an O vacancy with added N near the interface of amorphous HfO2 on amorphous SiO2 (model 2), 1.0 Å into the amorphous HfO2 from interface 1 / DFT-HSE06 (remark: one site in one model) / M_tot (spin) for charge state +3: 0.00 Bohr magnetons / d_min of the N atom (bond to O, q = +3): 1.222 angstrom / net atomic charge on the N atom from IAO population analysis, charge state +3: -0.11 e
O vacancy with added 2 H near the interface of SiO2 on the polar faces of 4H-SiC, depth 3.1 Å in a-SiO₂ from interface 1, on Si-face 4H-SiC (0001) / DFT-HSE06 (remark: one site in one model; the passivant doesn't stay bonded at the defect) / M_tot (spin) for charge state +4: 0.00 Bohr magnetons
Si dangling bond (Si_3≡Si•) with added Cl near the Si₂N₂O/Si(001) interface, 1.0 Å from interface 2 on the Si side / DFT-HSE06 (remark: one site in one model) / M_tot (spin) for charge state 0: 0.00 Bohr magnetons / d_min of the Cl atom (bond to Si, q = 0): 2.058 angstrom / net atomic charge on the Cl atom from IAO population analysis, charge state 0: -0.23 e
substitutional C on an O site with added H near the amorphous SiO₂/amorphous InGaZnO₄ interface, d_int = 2.5 Å (in a-InGaZnO₄, from interface #2) / DFT-HSE06 (remark: one site in one model) / M_tot (spin) for charge state +3: 0.00 Bohr magnetons
substitutional Ti on the Mo site next to Te vacancy in freestanding 2H-MoTe₂ monolayer / DFT-HSE06 (remark: such sites, shapes and spins missed their lab check) / net spin polarization N_↑ − N_↓ in the +2 charge state: 0.0 Bohr magnetons / nearest-neighbour Ti–Te distance in charge state +2: 2.62 angstrom / net atomic charge of Ti from Bader analysis, charge state +2: 1.43 e / net spin polarization N_↑ − N_↓ in the +1 charge state: 1 Bohr magnetons
regular As-As bond with added NH near the interface of Al2O3 on As-terminated GaAs(001), in the GaAs, 1.0 Å away from interface 1 with Al₂O₃, top (001) face, arsenic termination / DFT-HSE06 (remark: one site in one model; the passivant doesn't stay bonded at the defect; the defect moves or rebonds away from this site) / M_tot (spin) for charge state 0: 0.00 Bohr magnetons